{"compound": "As3 P1 Sn4", "space_group": "Pm-3m", "system": "substitutional Sb impurity at the Sn site (next to 6 As), 1 of 16 replaced", "method": "PBE", "average DOS within approximately ±0.4 eV of the Fermi level [states/eV per atom]": 0.370}
{"compound": "C1 N1 Ti2", "space_group": "R-3m", "system": "neutral N vacancy defect, periodic cell with 28 atoms", "method": "PBE", "average DOS within approximately ±0.4 eV of the Fermi level [states/eV per atom]": 0.303}
{"compound": "Ag2 Li1", "space_group": "P-3m1", "system": "substitutional Ni impurity at the Ag site, 1 of 18 replaced", "method": "PBE", "remark": "doubtful", "average DOS within approximately ±0.4 eV of the Fermi level [states/eV per atom]": 0.350}
{"compound": "N2 Nb1 Zr1", "space_group": "Pmma", "system": "neutral C at an interstitial site, periodic cell with 32 atoms", "method": "revTPSS", "average DOS within approximately ±0.4 eV of the Fermi level [states/eV per atom]": 0.356}
{"compound": "B2 La1 Rh3", "space_group": "P6/mmm", "system": "neutral La vacancy defect, periodic cell with 36 atoms", "method": "r2SCAN+SOC", "average DOS within approximately ±0.4 eV of the Fermi level [states/eV per atom]": 0.390}
{"compound": "Al1 In1 N2 Ti4", "space_group": "P-6m2", "system": "neutral interstitial Al, periodic cell with 32 atoms", "method": "LDA", "average DOS within approximately ±0.4 eV of the Fermi level [states/eV per atom]": 0.516}
{"compound": "hP12-tungsten diboride", "space_group": "P63/mmc", "system": "substitutional P impurity at the B site (site 1 of 3), 1 of 32 replaced", "method": "PBE", "average DOS within approximately ±0.4 eV of the Fermi level [states/eV per atom]": 0.280}
{"compound": "Hf1 N6 Ti3 Zr2", "space_group": "P1", "system": "neutral Ti vacancy defect (site 1 of 3), periodic cell with 36 atoms", "method": "r2SCAN", "average DOS within approximately ±0.4 eV of the Fermi level [states/eV per atom]": 0.330}
{"compound": "As2 Mg1 Sn1", "space_group": "R3m", "method": "r2SCAN+D3(BJ)", "average DOS within approximately ±0.4 eV of the Fermi level [states/eV per atom]": 0.071}
{"compound": "Hf1 Si2 Ti1", "space_group": "Pmc21", "system": "neutral Ti vacancy defect, periodic cell with 32 atoms", "method": "PBEsol", "average DOS within approximately ±0.4 eV of the Fermi level [states/eV per atom]": 0.420}
{"compound": "HfZrCN", "space_group": "R3m", "system": "W substituting for Hf, 1 in 7", "method": "r2SCAN+SOC", "average DOS within approximately ±0.4 eV of the Fermi level [states/eV per atom]": 0.218}
{"compound": "Hf2 S2 Se1 Te1", "space_group": "Pm", "method": "PBE+D3(BJ)", "average DOS within approximately ±0.4 eV of the Fermi level [states/eV per atom]": 0.331}